Simulation summary

formula  space group  system  functional  remark  result
B2 Os2 Th1  Fddd, No. 70  iridium incorporated on the osmium sublattice, with 12.5% iridium  r²SCAN  -  density of states within about 0.4 eV of the Fermi level 0.343 states/eV per atom
CsRb3  Fm-3m  -  r²SCAN  -  density of states within about 0.4 eV of the Fermi level 0.911 states/eV per atom
ordered CaAs0.5P2.5  Cm, No. 8  -  LDA  -  density of states within about 0.4 eV of the Fermi level 0.077 states/eV per atom
B8 Co1 Fe6 Ni1  Pm, No. 6  -  revPBE  -  density of states within about 0.4 eV of the Fermi level 0.681 states/eV per atom; spin polarisation near the Fermi level -55.99 %; largest spin moment on one atom 1.278 μB
Sn2Si3Ge5  Cm  -  GGA-PBE  -  density of states within about 0.4 eV of the Fermi level 0.074 states/eV per atom
Co2 Hf1  Fd-3m, No. 227  -  GGA-PBEsol  -  density of states within about 0.4 eV of the Fermi level 1.297 states/eV per atom
Ag3 Zn7  P3m1, No. 156  tin incorporated on the zinc sublattice (site 6 of 7), with 14.3% tin  r2SCAN+D3(BJ)  doubtful  density of states within about 0.4 eV of the Fermi level 0.260 states/eV per atom
ordered Sn0.375Ge0.625  Amm2, No. 38  neutral germanium vacancy defect (site 3 of 4), simulation box of 32 atoms  r2SCAN+rVV10  -  density of states within about 0.4 eV of the Fermi level 0.249 states/eV per atom
Al2 N1 P1  R-3m, No. 166  -  GGA-PBE  -  density of states within about 0.4 eV of the Fermi level 0.195 states/eV per atom
NbWMo2  Cmm2  neutral Mo vacancy (14-fold site), 36-atom cell  GGA-PBE  -  density of states within about 0.4 eV of the Fermi level 0.653 states/eV per atom
Co1 Mo1 Si1  F-43m, No. 216  lead incorporated on the molybdenum sublattice, 1 out of 8  optB86b-vdW  doubtful  density of states within about 0.4 eV of the Fermi level 0.799 states/eV per atom
C2 Hf1 Nb1  R-3m, No. 166  titanium incorporated on the niobium sublattice, 1 out of 7  GGA-PBEsol  -  density of states within about 0.4 eV of the Fermi level 0.288 states/eV per atom